Compound  Case  Theory  Result
the first transition state in the aqueous cleavage of the Si-O bond of SiF3-OSn(OH)3 (a cluster model of a silicate of Sn) by water  3 further explicit waters, in pure water, associative path; at this point: Si-O forms  B3LYP-D4/C-PCM  r(Si–O_leaving) 1.581 angstrom; magnitude of the imaginary frequency ν‡ 171 1/cm; interatomic distance r(Si-O) for the developing bond 2.264 angstrom; ∠(forming bond, bond to LG) 85 °
second intermediate in the aqueous cleavage of the Si-O bond of Si(OH)3-OH by HF2⁻  6 further explicit waters, etchant at 1 mol/L, associative path; at this point: adduct  B3LYP-D4/C-PCM  r(Si–O_leaving) 1.876 angstrom; internuclear separation R(Si–F) of the new bond 1.705 angstrom; angle between the newly bound group and the leaving group at the reaction center 177 °
the intermediate in the aqueous cleavage of the Si-O bond of Si(CH2CH2CF3)(OH)2-OSiH3 (a cluster model of a low-k film or a silane's monolayer) by HF2⁻  3 further explicit waters, etchant at 1 mol/L, associative path; at this point: adduct  B3LYP-D4/C-PCM  r(Si–O_leaving) 1.798 angstrom; internuclear separation R(Si–F) of the new bond 1.747 angstrom; angle between the newly bound group and the leaving group at the reaction center 175 °
fourth transition state in the aqueous cleavage of the Si-O bond of Si(OH)F2-OSi(OH)3 (a cluster model of SiO2) by F⁻ with NH4⁺  3 further explicit waters, etchant at 1 mol/L, its parts already together, associative path; at this point: Si-O breaks  B3LYP-D4/C-PCM  r(Si–O_leaving) 2.147 angstrom; magnitude of the imaginary frequency ν‡ 32 1/cm
gas-phase formation of Si(CH₃)(OCH₃)₃ and CH₄ from Si(CH₃)₂(OCH₃)₂ and CH₃OH by protonolysis  -  ωB97X-D3(BJ)  length of the newly formed Si–O bond in the first product 1.65 angstrom; first-product Mayer bond order for the newly created Si–O bond 1.15; Hirshfeld atomic charge of silicon in product 1 0.51 e; H-C bond length in the second product (bond formed by the reaction) 1.10 angstrom; BO_Mayer(H–C) of the new bond in product 2 1.00
intermediate in the aqueous cleavage of the Si-O bond of Si(OH)3-OH by acid hydrolysis with H3O⁺  1 further explicit water, etchant at 1 mol/L, associative path; at this point: adduct  B3LYP-D4/C-PCM  r(Si–O_leaving) 1.812 angstrom
the second transition state in the aqueous cleavage of the Si-O bond of SiH2(GeH3)-OH (a cluster model of SiGe) by OH⁻  3 further explicit waters, etchant at 1 mol/L, associative path; at this point: Si-O breaks and H transfer  B3LYP-D4/C-PCM  r(Si–O_leaving) 2.671 angstrom; magnitude of the imaginary frequency ν‡ 56 1/cm
gas-phase formation of SiHCl₂OCH₂CH₃ and H₂ from SiH₂Cl₂ and CH₃CH₂OH by protonolysis  -  ωB97X-D3(BJ)  length of the newly formed Si–O bond in the first product 1.61 angstrom; first-product Mayer bond order for the newly created Si–O bond 1.26; Hirshfeld atomic charge of silicon in product 1 0.41 e; newly formed H–H bond length in the second product 0.76 angstrom; Mayer bond order between the two newly bonded H atoms of the second product 1.00
the fifth transition state in the aqueous cleavage of the Si-O bond of SiF3-OAl(OH)3⁻ (a cluster model of a silicate of Al) by H3PO4  3 further explicit waters, etchant at 1 mol/L, associative path; at this point: Si-O breaks  B3LYP-D4/C-PCM  r(Si–O_leaving) 2.558 angstrom; magnitude of the imaginary frequency ν‡ 58 1/cm
third transition state in the aqueous cleavage of the Si-O bond of Si(OSi(OH)3)F2-OSi(OH)3 (a cluster model of SiO2) by water (helped by H3PO4)  3 further explicit waters, etchant at 1 mol/L, associative path; at this point: H transfer  B3LYP-D4/C-PCM  r(Si–O_leaving) 1.847 angstrom; magnitude of the imaginary frequency ν‡ 622 1/cm
first transition state in the aqueous cleavage of the Si-O bond of Si(CH3)(OH)2-OSi(OH)3 (a cluster model of a low-k organosilicate) by H3PO4 with H3O⁺  3 further explicit waters, etchant at 1 mol/L, its parts already together, associative path; at this point: Si-O forms and H transfer  B3LYP-D4/C-PCM  r(Si–O_leaving) 1.629 angstrom; magnitude of the imaginary frequency ν‡ 106 1/cm; interatomic distance r(Si-O) for the developing bond 2.309 angstrom; ∠(forming bond, bond to LG) 84 °
first intermediate in the aqueous cleavage of the Si-O bond of Si(OH)F₂-OSiH₃ (a cluster model of SiO₂) by acid hydrolysis with H₃O⁺  6 further explicit waters, etchant at 1 mol/L, associative path; at this point: adduct  B3LYP-D4/C-PCM  r(Si–O_leaving) 1.660 angstrom
the second transition state in the aqueous cleavage of the Si-O bond of SiF3-OSi(OH)3 (a cluster model of SiO2) by F⁻  1 further explicit water, etchant at 1 mol/L, associative path; at this point: Si-O forms  B3LYP-D4/C-PCM  r(Si–O_leaving) 1.685 angstrom; magnitude of the imaginary frequency ν‡ 68 1/cm; interatomic distance r(Si-O) for the developing bond 2.784 angstrom; ∠(forming bond, bond to LG) 78 °
second intermediate in the aqueous cleavage of the Si-N bond of Si(SiH3)(NH2)2-NHSiH3 (a cluster model of silicon-rich nitride) by HF with H3O⁺  3 further explicit waters, etchant at 1 mol/L, its parts already together, associative path; at this point: adduct  B3LYP-D4/C-PCM  internuclear separation R(Si–O) of the new bond 1.669 angstrom; angle between the newly bound group and the leaving group at the reaction center 121 °
third intermediate in the aqueous cleavage of the Si-O bond of Si(OSi(OH)3)F2-OSi(OH)3 (a cluster model of SiO2) by acid hydrolysis with H3O⁺  3 further explicit waters, etchant at 1 mol/L, associative path; at this point: adduct  B3LYP-D4/C-PCM  r(Si–O_leaving) 1.974 angstrom
the second transition state in the aqueous cleavage of the Si-O bond of SiF3-OSi(OH)3 (a cluster model of SiO2) by OH⁻  4 further explicit waters, etchant at 1 mol/L, associative path; at this point: 2 H transfers  B3LYP-D4/C-PCM  r(Si–O_leaving) 1.632 angstrom; magnitude of the imaginary frequency ν‡ 934 1/cm